We ran r²SCAN on an In atom (bonded to 6 O; 2.67 Å from the defect) at interstitial H (charge -1; as a hydroxyl; nearest metals Zn at 2.4 Å, Zn at 2.4 Å, Zn at 2.5 Å, In at 2.7 Å and Ga at 2.8 Å) in InGaZnO4 in the amorphous phase (remark: such values missed their lab check, which had only other elements; a learned potential made the glass; metals trap two of the electrons, and in HSE06 such forms are almost never as stable as charge +1; includes a lasting rearrangement of the glass) and found that its QCC C_Q for In-115 is -245 MHz and its quadrupole asymmetry parameter η is 0.13.